Simulation summary

La₂Sb (space group I4/mmm), +3.6% biaxial (001) strain at constant perpendicular cell length; SCAN; average DOS within approximately ±0.2 eV of the Fermi level: 1.299 states/eV per atom
In₂Cu₃ (space group R3̄m); r²SCAN+rVV10; average DOS within approximately ±0.2 eV of the Fermi level: 0.346 states/eV per atom
HfRuSi (space group P6̄2m); r2SCAN meta-GGA; average DOS within approximately ±0.2 eV of the Fermi level: 0.391 states/eV per atom
Pb2SeS (space group P-4m2), on the lattice of Hg2SeS; HSE06 hybrid DFT; average DOS within approximately ±0.2 eV of the Fermi level: 0.123 states/eV per atom
Ta₂NbIr₃Ga₃ (space group Amm2), with the lattice vectors of Ta₂NbIr₃Al₃; TM; average DOS within approximately ±0.2 eV of the Fermi level: 0.378 states/eV per atom
Nb₈Pt (space group Fmmm); SCAN+rVV10; average DOS within approximately ±0.2 eV of the Fermi level: 0.716 states/eV per atom
orthorhombic molybdenum monoboride, +1% biaxial (100) strain at constant perpendicular cell length; r2SCAN meta-GGA; average DOS within approximately ±0.2 eV of the Fermi level: 0.440 states/eV per atom; ⟨vF⟩: 5.843 10⁵ m/s; energy difference ΔE with respect to the unstrained lattice: 4.862 meV atom⁻¹; mean biaxial stress (tension positive): 7.361 GPa
Pd2AuAgSn4 (space group P-3m1), +1.5% uniaxial strain along [0001], other dimensions held; OFR2; average DOS within approximately ±0.2 eV of the Fermi level: 0.364 states/eV per atom; uniaxial tensile stress (negative in compression): 2.148 GPa
Y₃Si₂C₂ (space group I4/mmm); HISS; average DOS within approximately ±0.2 eV of the Fermi level: 0.403 states/eV per atom
Co₄PtNi (space group P6̄m2); r²SCAN+rVV10; average DOS within approximately ±0.2 eV of the Fermi level: 0.594 states/eV per atom; spin polarization near the Fermi level: -52.86 %; largest on-site spin moment: 1.958 μ_B
Li2AuSb (space group F-43m), +1.5% uniaxial strain along [110]; LAK; average DOS within approximately ±0.2 eV of the Fermi level: 0.063 states/eV per atom; energy difference ΔE with respect to the unstrained lattice: 0.394 meV atom⁻¹; uniaxial tensile stress (negative in compression): 0.484 GPa
WPtNi₂Al₄ (space group R3m), +0.75% axial strain in the [112̄0] direction; HSE06 hybrid DFT; average DOS within approximately ±0.2 eV of the Fermi level: 0.396 states/eV per atom; energy difference ΔE with respect to the unstrained lattice: 0.214 meV atom⁻¹; uniaxial tensile stress (negative in compression): 0.687 GPa
HfFeAs (space group P6̄2m); DFT (PBEsol) (remark: not the ground state); average DOS within approximately ±0.2 eV of the Fermi level: 0.565 states/eV per atom; spin polarization near the Fermi level: -25.45 %; GH: 66.71 GPa; E_VRH: 177.1 GPa; C11: 216.4 GPa; C12: 108.3 GPa
Fe₇Pt (space group Pmmm); DFT-LDA; average DOS within approximately ±0.2 eV of the Fermi level: 0.946 states/eV per atom; spin polarization near the Fermi level: -10.01 %; largest on-site spin moment: 2.678 μ_B
Sc₃O (space group P6₃22), biaxial ε∥ = +0.5%, (0001) plane; WC; average DOS within approximately ±0.2 eV of the Fermi level: 1.433 states/eV per atom
cadmium(II) oxide (space group Fm3̄m), with the lattice vectors of CaO; AM05; average DOS within approximately ±0.2 eV of the Fermi level: 0.287 states/eV per atom; ⟨vF⟩: 2.179 10⁵ m/s